[r2SCAN meta-GGA] low-density a-InGaZnO4 model with ρ = 4.75 g·cm⁻³, In atom (bonded to 5 O; 2.91 Å from the defect) at interstitial H (charge -1; as H on metal; nearest metals Ga at 1.6 Å, In at 2.9 Å, Zn at 2.9 Å, In at 3.1 Å and Zn at 3.1 Å) (remark: not checked against measurements; a learned potential made the glass; the structure isn't a minimum in HSE06; usually not the lowest form at this charge; includes a lasting rearrangement of the glass; without the cell's charged background, about 0.2 eV higher per unit of positive charge; with the core hole its sign may differ): initial-state chemical shift of the In 1s binding energy from its mean in the defect-free film = -0.40 eV, ΔEB(In 1s, initial state) with respect to the same site in the defect-free cell = -0.31 eV
[ωB97M-V/SMD//B3LYP-D4 with no outer waters] [In(NO3)(H2O)5]²⁺ in aqueous solution, octahedral, singlet, ligand bound by 1 O; ligand, in any protonation state: nitrate: IAO-derived charge on the indium atom = 1.73 e, intrinsic atomic orbital (IAO) charge of the NO3 ligand = -0.70 e, mean IAO fragment charge per aquo ligand = 0.19 e, partial charge on the most positive H atom from intrinsic atomic orbital analysis = 0.451 e
[r2SCAN+rVV10//rev-vdW-DF2] Si2H6* dissociation to SiH3SiH2* and H* on Mo/Si-terminated t-MoSi2(110) (remark: the same calculation in rev-vdW-DF2 missed its lab check; an adsorbate has partly split; it probably has a faster way to split): activation energy from the adsorbed reactant = 0.92 eV
[transition-state theory on optB88-vdW//r2SCAN+rVV10] a-Al2O3 slab with 7.2 surface OH per nm², reaction [C2H3O2]* + Ru(tmm)(CO)3 → [C2H3O2]Ru(tmm)(CO)2* + CO (Ru(tmm)(CO)3 = tricarbonyl(trimethylenemethane)ruthenium) at a full inhibitor layer of acetic acid (bound by AcOH + OH* → C2H3O2* + H2O; 5.4 per nm²), less one molecule per cell,, A = 1.11 nm², P = 10 Pa (remark: not checked against measurements; an unconfirmed saddle; one patch of a glass that a learned potential made; the reference layer relaxed to a lower form; the slab has a lower form; with estimated vibrations): log10 of the net rate per site in s⁻¹ at 150 °C, for this reaction in the absence of competing ones = -15.3, log10 of the net rate per site in s⁻¹ at 250 °C, for this reaction in the absence of competing ones = -12.7, log10 of the net rate per site in s⁻¹ at 350 °C, for this reaction in the absence of competing ones = -10.9
[CCSD(T)//ωB97X-D3(BJ)] electron-attachment-induced OH loss from gas-phase IrO(OH)2 giving IrO(OH)⁻ (remark: not checked against measurements): minimum energy thermochemically required for the reaction at 0 K = 0.87 eV
[RPBE + a Boltzmann size-effect model] Ni2ZrAl [Fm-3m], monocrystalline with (111) top facet, current flow along [10-1], zero surface specularity (remark: not checked against measurements; its bulk resistivity comes from a calculation that missed its lab check; the lattice has imaginary phonons at 295 K in one or more functionals): ρ_film (5 nm, 295 K) = 73.0 μΩ·cm, ρ_film (10 nm, 295 K) = 65.6 μΩ·cm, ρ_film (20 nm, 295 K) = 62.3 μΩ·cm
[r2SCAN+rVV10] Fe_5 cluster on the clean m-HfO2(-111) surface, most favorable lying-down configuration (remark: the flat form isn't level): r_min(Fe-Fe) within the cluster = 2.24 angstrom, shortest distance to a surface O atom = 1.94 angstrom, overall charge state of the cluster from Bader charge analysis = 0.68 e, total Hirshfeld spin moment of the cluster = 15.9 μ_B, cluster/support interaction energy with the isolated cluster kept at its adsorbed geometry (positive for attraction) = 6.57 eV
[transition-state theory on r2SCAN+rVV10] F-terminated amorphous SiO2 (4.1 F nm⁻²), Mo(CO)6 adsorbed, A = 1.45 nm², P = 10 Pa (remark: not checked against measurements; one patch of a glass that a learned potential made; the slab has a lower form): log10(equilibrium coverage) of the molecularly adsorbed species at 250 °C, as a fraction of sites and with reactions neglected = -7.8
[B3LYP-D4/C-PCM with no outer waters] [SnCl(H2O)5]³⁺ complex in water, octahedral, spin multiplicity 1: Sn–Cl bond distance = 2.323 angstrom, shortest Sn–O(water) distance = 2.123 angstrom, maximum Sn–O(water) bond length = 2.130 angstrom
[rev-vdW-DF2] Mo((CH3)3CN)2(N(CH3)2)2 adsorbed on Mo(110) (remark: this method missed its lab check): ΔE_ads (negative for stable adsorption) = -4.68 eV, formation energy relative to Mo(s), CH4(g), NH3(g) and H2(g) = 5.84 eV
[HSE06 + Boltzmann transport with a constant relaxation time] BaRh2B2 [I4/mmm], geometry optimized at the r²SCAN level (remark: the same calculation in r2SCAN missed its lab check on Hall coefficients for a constant mean free path; the mean Hall coefficient's sign depends on the scattering that is assumed): ordinary RH (B ∥ a, B → 0, 295 K) = -10.6 ×10⁻¹⁰ m³/C, low-field ordinary Hall coeff. (295 K, B ∥ c, n-type negative) = 16.2 ×10⁻¹⁰ m³/C, directional mean of the ordinary Hall coefficient for ωcτ ≪ 1 at 295 K (RH < 0 for electrons) = -1.63 ×10⁻¹⁰ m³/C
[detailed balance with unit sticking on r2SCAN+rVV10//rev-vdW-DF2] CH3I adsorbed on Ru(0001) (remark: the same calculation in rev-vdW-DF2 missed its lab check on binding energies): lg(k_des/s⁻¹) at T = 200 °C = -0.1, lg(k_des/s⁻¹) at T = 300 °C = 2.5, lg(k_des/s⁻¹) at T = 400 °C = 4.3
[r2SCAN meta-GGA] 4H-silicon carbide [P6_3mc], defect pair of H in an interstitial position and Cl replacing C, 4H polytype, charge +1, C1 symmetry, atom: the defect's H, with 1 Si as neighbours: largest eigenvalue of the on-site force-constant matrix (all other atoms held fixed) = 19.3 eV/Å², middle eigenvalue of the on-site force-constant matrix with all other atoms held fixed = 6.97 eV/Å², self-force constant along the softest principal axis with the rest of the lattice frozen = 6.03 eV/Å², EZP(H) − EZP(D) in the harmonic approximation = 89 meV
[DD-r2SCAN + one-dimensional multiphonon theory with HSE06 coupling] c-silicon, substitutional Pt, total magnetic moment 0 μB for q = +2 and 1 μB for q = +1 (remark: such values missed their lab check badly, and real capture can be far faster): direct multiphonon-emission cross section for valence-band hole capture at 300 K, q = +1 = 2.8e-16 cm²
[ωB97M-V/C-PCM//B3LYP-D4] Ga-P bond breaking by HF(aq) in GaP modeled as a Ga(OH)2(H2O)-PH2 cluster, explicit solvation by 2 further H2O, 1 mol dm⁻³ etchant, mechanism in which the metal first coordinates the new ligand (remark: this method missed its lab check; includes the metal's uptake of water; the metal may hold too few waters): Gibbs free energy of the reactant complex relative to the separated reactants at 25 °C = -13.3 kJ mol⁻¹, Gibbs energy of the first transition state relative to the separated reactants (Ga-F forms, Ga-O breaks and 2 H transfers, 25 °C) = 19.1 kJ/mol, free-energy difference at 25 °C (first intermediate, with the bond intact and a non-water entering group attached to the metal, minus separated reactants) = -31.3 kJ mol⁻¹, ΔG of TS2 vs. separated reactants (H transfer, 25 °C) = 36.6 kJ mol⁻¹, Gibbs free energy of the second intermediate (bond intact, new non-water ligand on the metal) relative to the separated reactants at 25 °C = -18.4 kJ mol⁻¹, Gibbs free energy of the product complex relative to the separated reactants at 25 °C = -33.5 kJ mol⁻¹
[rev-vdW-DF2] CHC adsorbed on (111)-oriented NiSi with Ni/Si termination after predeposition of 13.0 Si atoms/nm², 1.16 nm² of surface per periodic cell: net atoms-in-molecules (AIM) charge of the adsorbate = -2.75 e, work function shift upon adsorption = -0.18 eV, upper end of the adsorbate's harmonic vibrational spectrum = 2990 cm⁻¹
[HSE06 hybrid DFT] Si dangling bond (backed by three N) near the interface of SiO2 on Si3N4 (model 2), distance from interface 1 into the amorphous Si3N4: 2.3 Å (remark: one site in one model; this method missed its lab check): effective correlation energy U_eff at charge state 0 = 1.30 eV
[r2SCAN+rVV10] pristine (100) surface of TiN, reaction Ru(dmbd)(CO)3 → Ru(CO)3* + dmbd* (Ru(dmbd)(CO)3 = tricarbonyl(2,3-dimethylbutadiene)ruthenium) at a full inhibitor layer of pyridine (bound by pyridine → C5H4N* + ½ H2; 4.5 per nm²), cell footprint 1.78 nm² (remark: not checked against measurements; from a constrained structure, not a true saddle; its electronic state is in doubt): ETS − EIS, with the adsorbed state as initial state (IS) = 5.92 eV
[HSE06 on r2SCAN geometries] In-Ga-Zn oxide (amorphous, 1:3:2 metal atomic ratio), O atom (neighbours Ga at 1.77 Å (which has 3 O), Ga at 1.86 Å (4 O); 2.76 Å from the defect) at an O vacancy (charge +1; the missing O was bonded to 2 Ga and 1 Zn; nearest metals Ga at 1.9 Å, Zn at 2.0 Å, Ga at 2.2 Å, Ga at 3.7 Å and Zn at 3.9 Å) (remark: not checked against measurements; a learned potential made the glass; this form is never the stable one in HSE06): isotropic component of the ¹⁷O hyperfine tensor = -30.7 MHz, principal value of A(¹⁷O) with the smallest magnitude = -21.1 MHz, intermediate-magnitude principal value of the ¹⁷O hyperfine tensor = -21.9 MHz, ¹⁷O hyperfine tensor eigenvalue of greatest magnitude = -48.9 MHz
[r2SCAN+rVV10] t-phase Hf0.5Zr0.5O2 (space group P42/nmc) with 3.12 cation% La and 3.12 cation% Ta, cell and ions relaxed to zero stress, single Hf15Zr15LaTaO64 SQS cell: ECN of Ta = 4.8, mean Ta bond length = 1.954 angstrom, ECN of O = 3.2, mean O bond length = 2.142 angstrom
[r2SCAN meta-GGA] wurtzite aluminum nitride, Ta replacing Al, lowest-energy configuration for each charge state (remark: not checked against measurements): (1+/0) donor level above the valence band = 3.49 eV, pressure coefficient of ε(+1/0) − EV = 4 meV/GPa, shift per unit pressure of the (+1/0) trap depth measured from the conduction band edge, EC − ET = 38 meV/GPa
[rev-vdW-DF2//r2SCAN+rVV10] initially bare cubic TaN(100), after replacing 10.4 N per nm² by O, removal of one surface atom as NO(g), simulation cell with a 0.77 nm² cross-section parallel to the surface (remark: not checked against measurements; a rebuilt layer, which a real surface needn't reach; an upper bound; r2SCAN+rVV10's magnetism here may be an artefact; the starting surface has a lower form): removal energy at the easiest site found, with any ligands taken from the surface = 9.13 eV
[B2GP-PLYP-D3(BJ)//ωB97X-D3(BJ)] the gas-phase dissociative ionization e⁻ + Ir(CO)(NO) → Ir(NO)⁺ + CO + 2 e⁻ (remark: not checked against measurements; includes a large, rough spin-orbit shift; spin-contaminated): minimum energy thermochemically required for the reaction at 0 K = 11.43 eV
[PBEsol + Boltzmann transport with a constant mean free path] LuNiGa2 [Cmcm], at the r2SCAN equilibrium geometry, lattice constants ordered a < c < b (remark: the same calculation in r2SCAN missed its lab check): apparent carrier concentration from the magnitude of the mean Hall coefficient at 295 K = 1.65 ×10²² cm⁻³, Hall mobility per nm of mean free path at 295 K = 2.28 cm²/(V s)
[r2SCAN+rVV10] individual H atom on a suspended, defect-free hexagonal bilayer SiO2 membrane, where it comes down on the surface: magnetic moment from the integrated net spin density = 1 μ_B
[transition-state theory on rev-vdW-DF2//r2SCAN+rVV10] a-TiO2 slab with 4.1 surface OH per nm², reaction O-H* + HfCl4 → O-HfCl3* + HCl at a full inhibitor layer of pyridine (bound by pyridine + H* → C5H6N*; 1.4 per nm²), less one molecule per cell,, A = 1.46 nm², P = 10 Pa (remark: not checked against measurements; one patch of a glass that a learned potential made; with estimated vibrations): Arrhenius activation energy of the reaction from the adsorbed state at 250 °C = 1.29 eV, log10[k(250 °C)/s⁻¹] for the adsorbed precursor state reacting = 0.7, log10(k_−1/s⁻¹) for the reverse step at 250 °C = 10.3, Ea for desorption of the gaseous product (Arrhenius, 250 °C) = 0.31 eV, log10[k_des(product) (s⁻¹)] at 250 °C = 12.8, lg of the reactive collision probability at the surface at 250 °C = 0.0
[PBEsol ΔSCF on r2SCAN+rVV10 geometries] bare C54-TiSi2(001), N atom (bonded to 2 H and C, and to Ti of the surface) of intact adsorbed aniline, coverage 0.64 per nm² (remark: its lab check passed, but had no case like this; the thin slab distorts; the surface is metastable, as it has a lower form; a bond of the surface opens): N 1s binding energy (referenced to the Fermi level, calibrated to one measured line) = 400.86 eV
[RPBE//r2SCAN+rVV10] NH2/NH-bearing a-Si3N4 in a rearranged geometry after 3.4 NH2 → Br substitutions per nm², reaction NH2(surface) + 1/2 Br2(g) → Br(surface) + 1/2 N2(g) + H2(g), simulation cell with a 1.16 nm² cross-section parallel to the surface (remark: not checked against measurements; a rebuilt layer, which a real surface needn't reach; its edge-sharing tetrahedra may be unusually reactive; one patch of a glass that a learned potential made): average reaction energy from zero to this coverage = -0.03 eV
[RPBE//rev-vdW-DF2] the reaction Al(CH3)2ClF* → Al(CH3)2F* + Cl* on Al-terminated Al3Ta(110): activation energy from the adsorbed reactant = 0.73 eV
[ωB97M-V/C-PCM//B3LYP-D4 with no outer waters] the aqueous equilibrium [Al(H2O)6]³⁺ + C2H3O3⁻ ⇌ [Al(C2H3O3)(H2O)4]²⁺ + 2 H2O, ligand, in any protonation state: glycolate (remark: the same calculation in ωB97M-V/SMD missed its lab check): log₁₀ K_bind (25 °C) = 17.2
[HISS] bixbyite indium(III) oxide, Fe replacing In, In site with 6 O ligands, mean bond length 2.18 Å, net spin moment 3 μB when the charge is +2 and 4 μB when it is +1, metastable geometry at charge +1 (remark: a lower electronic state was found; such values missed their lab check): vertical transition energy for radiative electron capture, initial charge state +2 = 1.91 eV
[optB86b-vdW on r2SCAN geometries] TiB2 (titanium diboride) [P6/mmm], Al interstitial migration (remark: not checked against measurements): migration energy in the (001) plane = 2.26 eV, migration barrier in all three dimensions = 2.68 eV, energy of the true interstitial relative to the lowest-energy configuration, in which it occupies a host site = 2.13 eV, migration barrier for purely interstitial diffusion, without occupying a host lattice site = 0.14 eV